beta-trisilicon tetranitride, Ge atom occupying a Si lattice site next to an O atom occupying a N lattice site, charge 0, spin 1/2, on the N site with 3 Si at a mean 1.73 Å, about Cs symmetry, nucleus: Si with 4 N at 1.71 to 1.76 Å, 2.78 Å from the atom with the most spin, mean of 2 alike
functional: PBEsol on HSE06 geometries
remark: this charge is never the stable one; the isotropic part lacks core polarization
isotropic ²⁹Si hyperfine coupling a: -1.69 MHz
axial ²⁹Si hyperfine coupling b (A∥ = a + 2b): -1.12 MHz

Si (elemental silicon), substitutional Ga impurity next to a C interstitial defect, charge 0, spin 1/2, about C2v symmetry, nucleus: Si with 4 Si at 2.33 to 2.36 Å, 3.23 Å from the atom with the most spin, mean of 4 alike
functional: DD-PBE0 on HSE06 geometries
remark: the isotropic part lacks core polarization
isotropic ²⁹Si hyperfine coupling a: -33.5 MHz
axial ²⁹Si hyperfine coupling b (A∥ = a + 2b): -4.14 MHz